DFT results

the reaction CH3OH* → CH3O* + H* on Mo(321) precovered with 10.8 F per nm², 1.11 nm² cell
functional: harmonic transition-state theory on RPBE//rev-vdW-DF2
remark: any barrier to entering the layer is left out
common logarithm of the reaction probability per surface collision from the gas phase at 300 °C, layer blocking not included: -10.9

bare cubic TaN(100), distorted, C atom (bonded to 3 H and Pt; C-Pt 2.12 Å) of intact adsorbed Pt(MeCp)Me3, coverage 0.65 per nm²
functional: RPBE ΔSCF on r2SCAN+rVV10 geometries
remark: not checked against measurements; the thin slab distorts; the surface is metastable, as it has a lower form; partly dissociated, with a bond stretched by over 18%; the slab is probably too thin, so it may be 0.4 eV off
C 1s XPS chemical shift vs. C bonded to 3 H and Pt in gas-phase (MeCp)PtMe3 (adsorbate-free surface work function added): -2.18 eV

substitutional B on the Ni site in amorphous Ni₅₅W₄₅, averaged over sites
functional: r²SCAN
remark: not checked against measurements; a learned potential made the glass
substitutional formation energy referenced to bulk B and bulk Ni: -0.02 eV

RhSi (Pnma), Ar trapped at a vacancy of Rh, Ar next to 3 Rh and 5 Si, host Si displaced off the lattice sites
functional: r²SCAN
Bader charge on Ar: -0.11 e
volume of the Ar atom's Bader basin: 15.6 Å^3

molybdenite (MoS₂) (No. 194), (C_S–N_S) defect complex, 2H polytype, at the measured lattice, charge -1, C3v symmetry, atom: the defect's N, with 1 C and 3 Mo as neighbours
functional: r²SCAN
largest principal self-force constant with all other atoms frozen: 19.8 eV/Å²
self-force constant along the middle principal axis with the rest of the lattice frozen: 19.7 eV/Å²
on-site IFC (softest axis, other atoms fixed): 15.5 eV/Å²

cubic La₂O₃, point defect Pdᵢ
functional: HSE
remark: a lower state may be missing; less sure for a partly filled d or f shell; r2SCAN misplaces the host's 4f levels; the host's gap may be too narrow; this method missed its lab check
trap level Et − Ev (2+/4+): 0.99 eV
trap depth Ec − Et (2+/4+): 3.95 eV

amorphous Ga₂O₃, Ga atom (with a share of the trapped electrons; neighbours O at 1.82, 1.88 and 1.93 Å; nearest metal Ga at 2.43 Å; 1.99 Å from the defect) at an O vacancy holding one H (charge -1; as H on metal; the missing O was bonded to 3 Ga; nearest metals Ga at 1.9 Å, Ga at 1.9 Å, Ga at 2.0 Å, Ga at 2.6 Å and Ga at 3.2 Å)
functional: r²SCAN
remark: such values missed their lab check; a learned potential made the glass; metals trap two of the electrons
quadrupole interaction constant C_Q of the ⁷¹Ga nucleus: -26.5 MHz
asymmetry ηQ of the quadrupole coupling tensor: 0.22

O vacancy with 2 N in place of 2 O beside it near the interface of Al2O3 on GaN(0001), amorphous Al₂O₃ on GaN(0001) (Ga face), interface no. 1, 0.8 Å from the interface into the Al₂O₃
functional: HISS
remark: one site in one model; one charge is only metastable; the defect moves or rebonds away from this site; includes a wider rearrangement of the stack; its depth differs with its charge; the same calculation in HSE06 missed its lab check
defect transition level (0/-1) above EV of GaN: 5.97 eV
defect transition level (0/-2) above EV of GaN: 4.53 eV

a-InGaO (In:Ga = 3:1), O atom (bonded to 4 In; 3.95 Å from the defect) at an O vacancy holding two H (charge +2; as one H on metal and a hydroxyl; the missing O was bonded to 2 In and 2 Ga; nearest metals Ga at 1.8 Å, In at 2.4 Å, Ga at 2.4 Å, In at 2.4 Å and Ga at 3.4 Å)
functional: LAK on r2SCAN geometries
remark: such values missed their lab check; a learned potential made the glass
¹⁷O quadrupolar coupling constant C_Q: -2.17 MHz

amorphous SiO₂ with an areal OH density of 4.1 groups/nm², reaction O-H* + O-SnBr3* → (O)2SnBr2* + HBr (later ligand exchange; following O-H* + SnBr4 → O-SnBr3* + HBr; the grafted Sn is bonded to one O of the surface), in-plane supercell area 1.45 nm²
functional: r2SCAN+rVV10
remark: one patch of a glass that a learned potential made
E_ZPE(TS) − E_ZPE(initial state): -0.14 eV
change in the reaction energy on including ZPE, with the products fully separated: -0.15 eV

cubic Pd (No. 225), bound vacancy–phosphorus pair, vacancy creation plus P insertion beside 8 Pd, PH₃ dissociating to supply P and give off H₂
functional: r2SCAN+rVV10 on rescaled r2SCAN geometries
remark: not checked against measurements; run without spin, though r2SCAN would give the crystal moments
heat of solution without zero-point correction: -1.15 eV
heat of solution with the ZPE correction calculated in r2SCAN: -1.36 eV

reaction CoCp(CO)2(g) + 1/2 CH3CH2OH(g) → Co(s) + CpH(g) + 1/2 CH3CHO(g) + 2 CO(g)
functional: ωB97M(2) with measured sublimation enthalpies
remark: the same calculation in ωB97M-V missed its lab check
reaction enthalpy at 298 K: 3.34 eV

the reaction ZrHI3* + H* → ZrI3* + H2* on Al-terminated D023-ZrAl3(110)
functional: optB88-vdW//rev-vdW-DF2
remark: the same calculation in rev-vdW-DF2 missed its lab check; the saddle is only one stage's, and another may be higher; a lower path, on which other bonds change too, may exist; DFT didn't follow the whole path
Ea relative to separately adsorbed reactants: 1.13 eV

(Sc, P):Hf₀.₅Zr₀.₅O₂, antipolar orthorhombic Pbca, Sc/(all cations) = 6.25%, P/(all cations) = 6.25%, fully relaxed Hf₁₄Zr₁₄Sc₂P₂O₆₄ supercell, one special quasi-random structure
functional: DFT-LDA
remark: not checked against measurements
energy relative to the polar orthorhombic Pca2_1 phase: 20.7 meV per formula unit

B1 MgO, (B_Mg–Ti_Mg) defect complex, charge -1, spin 1, about Cs symmetry, nucleus: Mg with 6 O at 1.96 to 2.14 Å, 6.64 Å from the atom with the most spin
functional: HSE
²⁵Mg quadrupolar coupling constant CQ: -9.33 MHz
asymmetry of the EFG tensor: 0.06
net spin within the atom's Voronoi cell: 0.004 electrons
integrated s spin density inside the atomic PAW sphere: 0.001 electrons
spin-up minus spin-down p occupation in the atom's PAW sphere: 0.001 electrons

the reaction CH3CCH2* → CH3C* + CH2* on Al/Cu-terminated θ-CuAl2(101)
functional: RPBE//rev-vdW-DF2
remark: not checked against measurements
ΔrE for separately adsorbed species: 1.02 eV